We ran PET-OMat-S (machine-learned potential) on Ni4LuY3Sb4 (space group P-43m, #215) and found that its G_H is 60.15 GPa, its Young's modulus (Voigt–Reuss–Hill average) is 148.4 GPa, its highest Γ-point phonon frequency of the simulation cell is 201.0 1/cm, its mixing enthalpy with respect to F-43m LuNiSb and F-43m YNiSb is 1.03 meV/atom, its Poisson's ratio ν_H in the Hill approximation is 0.234 and its longitudinal sound velocity v_l (polycrystalline) is 4.769 km s⁻¹. We ran rev-vdW-DF2 on Ge8S4Te3Se (space group Cm, #8) and found that its formation energy from the elements is -0.2 eV per atom. We ran GGA-PBEsol on neutral Va_Cd (site 2 of 5) in Cd5S3Se2 (space group R3m, #160) (30-atom cell) (remark: doubtful: the moment doesn't fit the electron count, so bands are partly filled on this k-mesh) and found that its theoretical maximum bandgap in the neighbourhood of the Fermi energy is 0.708 eV and its theoretical HOMO-LUMO energy gap ΔE_HL is 0.000 eV. When ZrHf3Se8 (space group P-3m1, #164) is calculated with r²SCAN+rVV10, the m_e* is 0.44 mₑ. When a (11-20)-oriented GeSi3 surface (space group P3m1, #156) (15.6 Å film, hydrogen-capped) is calculated with GGA-PBE, the z_max − z_min of the non-H nuclei in the slab is 13.69 angstrom and the d_min (non-H atoms only) is 2.358 angstrom. When neutral Va_Hf in ZrHfC2 (space group P4/mmm, #123) (32-atom cell) is calculated with GGA-PBE, the average DOS within approximately ±0.4 eV of the Fermi level is 0.258 states/eV per atom. When Pb_Sr in matlockite-type SrFCl (1 in 8) is calculated with GGA-PBE, the unit cell dimension a is 4.164 angstrom, the c is 7.086 angstrom, the average bond length at the dopant site (4 nearest neighbors) is 2.566 angstrom and the relative change in volume per atom is 0.387 %. When the (010) surface of Zr2CSi (space group Pmc21) (5.0 Å film) is calculated with GGA-PBEsol, the average DOS within approximately ±0.2 eV of the Fermi level is 0.800 states/eV per atom.